Computed values

## Al₄P₃As (R3m)
PET-OMat-S+D3(BJ) (machine-learned potential) results
enthalpy of formation: -0.53 eV per atom

## Ti₂VC₂N (I4mm)
PET-MAD-S 1.6 (machine-learned potential) results
enthalpy of formation: -1.21 eV per atom

## Zr3CN2 (Immm)
optB88-vdW results
remark: doubtful: it includes the strain energy of another functional's geometry
enthalpy of formation: -1.86 eV per atom

## W₃Ti₂SiC₆ (P6̄2m)
r2SCAN meta-GGA results
enthalpy of formation: -0.19 eV per atom

## GaBNSb (P3m1)
vdW-DF-cx results
remark: doubtful: it includes the strain energy of another functional's geometry
enthalpy of formation: -0.02 eV per atom

## Ga2BSbP2 (P1)
r2SCAN meta-GGA results
remark: doubtful: it includes the strain energy of another functional's geometry
enthalpy of formation: -0.18 eV per atom

## NaLiTa₂O₆ (R3)
optB88-vdW results
remark: doubtful: it includes the strain energy of another functional's geometry
enthalpy of formation: -3.01 eV per atom

## Ga2Al3Sb5 (C2)
PET-OMAD-S (machine-learned potential) results
enthalpy of formation: -0.12 eV per atom

## Hf₂P₃I₃ (Pm)
r2SCAN meta-GGA results
remark: doubtful: it includes the strain energy of another functional's geometry
enthalpy of formation: -0.54 eV per atom

## YSc₅N₆ (C2/m)
PET-MAD-S 1.6 (machine-learned potential) results
enthalpy of formation: -2.15 eV per atom

## Pb5S3Se2 (R-3m)
MACE-MPA-0 (machine-learned potential) results
enthalpy of formation: -0.55 eV per atom

## InGaSe₂ (R3m), isolated sheet, 1 layer
PBE+D3 results
remark: doubtful: it includes the strain energy of another functional's geometry
enthalpy of formation: -0.48 eV per atom